| Compound | Space group | Case | Functional | Remark | Result | expt. |
|---|---|---|---|---|---|---|
| SrCd2Sb2 | P-3m1 | on the lattice of BaCd2Sb2 | PBE | - | mean nearest-neighbor separation 3.067 angstrom; average nearest-neighbor distance at the 6-coordinate Sr site 3.498 angstrom | - |
| ordered AlTe0.5Se0.5 | R3m | - | LDA | - | bulk modulus B 30 GPa | - |
| Ir3TiO8 | P2/m | +3% axial strain in the [001] direction | SevenNet-0 (machine-learned potential) | - | strain energy 2.313 meV/atom; tension-positive uniaxial stress 2.273 GPa | - |
| ordered W0.25Mo0.75S2 | Imm2 | -1% isotropic strain within the (010) plane | vdW-DF-C09 | - | directional harmonic mean hole mass ⟨1/mh*⟩⁻¹ 0.737 m0 | - |
| hexagonal lanthanum(III) chloride | - | +3.6% isotropic strain within the (0001) plane | PBE | - | εzz (z normal to the (0001) plane) -2.923 % | - |
| K4BeP2 | R-3m | - | HSE06@PBE | - | computed Eg 1.76 eV | - |
| face-centered cubic elemental mercury | - | - | PBE | doubtful | mean nearest-neighbor separation 3.528 angstrom; lattice parameter a 4.989 angstrom; shortest interatomic distance involving Hg 3.528 angstrom | - |
| VScCl8 | P2 | - | PBE+D3(BJ) | - | enthalpy of formation -1.51 eV/atom | - |
| CdZnSSe | R3m | - | PBEsol | - | electron effective mass m* 0.10 m0 | - |
| rutile-type ZrO2 | P42/mnm | - | PBEsol | - | enthalpy of formation -3.48 eV/atom | ZrO2 (phase not stated): formation enthalpy = -1080 kJ/mol (298 K) |
| CsSnBr3 (cesium tin tribromide) | Pm-3m | lattice fixed to that of CsSnI3 | PBEsol | - | Voigt–Reuss–Hill shear modulus 6.00 GPa; E_VRH 14.42 GPa; elastic tensor component C11 19.86 GPa; elastic tensor component C12 2.15 GPa; elastic tensor component C44 4.60 GPa | - |
| ordered Sn2.5Ge0.5C2 | P3m1 | - | RPBE | doubtful | DOS near EF (about ±0.2 eV) 0.247 states/eV per atom | - |